- bare m-HfO₂(-111) surface, surface Hf atom (bonded to 6 O, and to Cl of the adsorbate; 1.4 Å below the adsorbate-free surface's top heavy atom; Hf-O 2.07 to 2.13 Å, Hf-adsorbate Cl 2.93 Å; one of 2 alike) beside the adsorbed product of the step SiCl3* → SiCl2* + Cl* (earlier: Si2Cl6 dissociates at its bond to SiCl3; SiCl3 = trichlorosilyl), coverage 0.76 per nm²: PBEsol ΔSCF on r²SCAN+rVV10 geometries (remark: its lab check passed, but had no case like this; the product may have lower forms; less sure for a transition metal in a compound) ΔE_B(Hf 4f7/2) relative to the substrate line 0.07 eV